Calculated properties

* (111) surface of germanium with every outermost atom terminated by a single hydrogen atom, etch step (*Ge)3GeH + H(g) → (*Ge)2GeH2 + *Ge• (H• breaking the Ge-Ge back bond), 1.25 nm² surface cell: r²SCAN+rVV10 change in outward dipole moment per cell from the initial surface to the adsorbed products -0.03 e Å
* amorphous multicomponent oxide with In, Ga and Zn cations in a mole ratio of 3:1:1, O atom (bonded to 2 In and 1 Ga; 4.00 Å from the defect) at an O vacancy holding one H (charge +1; as H on metal; the missing O was bonded to 3 In; nearest metals In at 2.0 Å, In at 2.1 Å, In at 2.3 Å, Zn at 2.8 Å and Ga at 3.3 Å): DFT (r2SCAN) (remark: not checked against measurements; a learned potential made the glass; includes a lasting rearrangement of the glass; without the cell's charged background, about 0.2 eV higher per unit of positive charge; with the core hole its sign may differ) initial-state chemical shift of the O 1s binding energy from its mean in the defect-free film -0.31 eV, O 1s binding energy shift in the initial-state approximation, relative to the same atom without the defect -0.02 eV
* O vacancy in the interfacial region of orthorhombic Hf0.5Zr0.5O2(100) on amorphous Al2O3, 0.7 Å into the amorphous Al2O3 from interface 1, at a site bonded to 2 Al + 1 Hf, Fermi level at the VBM of orthorhombic Hf0.5Zr0.5O2, against O2 molecules: hybrid DFT (HSE06) (remark: one site in one model; not checked against measurements) ΔE_f, charge state +1 1.71 eV, ΔE_f, charge state 0 6.47 eV
* reaction Ir(C2H4)2Cp(g) + 11/4 O3(g) → Ir(s) + 3/4 CpH(g) + 2 C2H4(g) + 5/4 CO2(g) + 11/4 O2(g) + 1/4 H2O(g): optB88-vdW//rev-vdW-DF2 (remark: this method missed its lab check, putting depositions too far uphill) reaction energy (electronic) -9.61 eV, Gibbs reaction energy at 200 °C, all gases at 1 bar each -12.04 eV, Gibbs reaction energy at 300 °C, all gases at 1 bar each -12.53 eV, Gibbs reaction energy at 400 °C, all gases at 1 bar each -13.01 eV
* zincblende InP, Re_{In}, most stable configuration of each charge state: DD-r²SCAN triply degenerate eigenvalue of the elastic dipole tensor (q = +2, E_F = E_v, > 0 for dilatation of the crystal) -2.9 eV
* bare W(110), Cl atom (bonded to 3 W of the surface) of reacted SiH3Cl (split into SiH3 (on W) and Cl (on W)), coverage 0.88 per nm²: r²SCAN+rVV10 (remark: other products may be lower) minimum adsorbate–substrate bond length d(Cl–W) 2.49 Å, longest adsorbate–surface Cl–W bond 2.60 Å, height above the topmost non-hydrogen atom of the adsorbate-free surface 1.9 Å
* bare Ru(0001), C atom (in C7H9; bonded to H and 2 C, and to Ru of the surface; one of 4 alike) of the adsorbed product of the step Ru(EtCp)2 → Ru(EtCp)* + EtCp*, coverage 0.99 per nm²: RPBE ΔSCF on r²SCAN+rVV10 geometries (remark: its lab check passed, but had no case like this; the product may have lower forms) E_B(C 1s) (E_F = 0, calibrated to one experimental line) 284.03 eV
* transition state of the gas-phase ligand exchange WH2Cp2 + TiCl4 → WHCp2Cl + TiHCl3, on the S = 0 spin surface: ωB97X-D3(BJ) length of the W-H bond being cleaved 2.08 Å, bond order (Mayer) of the W–H bond undergoing cleavage 0.18, length of the Ti-Cl bond being cleaved 2.35 Å, bond order (Mayer) of the Ti–Cl bond undergoing cleavage 0.78, r_W–Cl (forming bond) 2.87 Å, Mayer bond order between the bond-forming W and Cl atoms 0.44
* gaseous La(NMe2)3, name: tris(dimethylamido)lanthanum: B2GP-PLYP-D3(BJ)//ωB97X-D3(BJ) (remark: not checked against measurements) VIE 7.15 eV, first adiabatic ionization energy 6.50 eV, vertical EA 0.20 eV, electron affinity (adiabatic) 0.37 eV, vertical photodetachment energy of the anion 0.46 eV
* polar o-phase (Pca21) Hf0.5Zr0.5O2 (010) film with 6 layers of metal ions and vacuum on both sides, polar axis: c, ordering: alternate Hf and Zr planes, adsorbate loading per face: 2 H2O per 27 Å²: one-shot HSE06 on r²SCAN+rVV10 orbitals and geometries (remark: not checked against measurements; sensitive to the arrangement of H; the k-mesh can miss a band edge) mean of the top- and bottom-surface EAs 2.18 eV
* amorphous In-Zn oxide (In:Zn = 5:1), In atom (bonded to 5 O; 3.56 Å from the defect) at an O vacancy holding one H (charge +1; as H on metal; the missing O was bonded to 3 In; nearest metals In at 1.9 Å, In at 2.0 Å, In at 2.1 Å, In at 3.6 Å and In at 3.7 Å): DFT (r2SCAN) (remark: such values missed their lab check, which had only other elements; a learned potential made the glass) ¹¹⁵In quadrupolar coupling constant C_Q -416 MHz, quadrupolar asymmetry parameter η_Q 0.36
* reaction AlH3(N(CH3)3)* → AlH3* + N(CH3)3* on Al-terminated θ-CuAl2(001) precovered with 21.9 Cu per nm², surface cell area 1.46 nm²: rev-vdW-DF2 (remark: this method missed its lab check on clean surfaces' barriers; the surface itself rearranges; the layer rearranges into a lower form than its reference; an adsorbed state may be short-lived; it may split as it lands; the layer has a lower arrangement that the search missed; counts from the reactant's rearranged layer; the layer is metastable) activation barrier relative to the adsorbed reactant 0.76 eV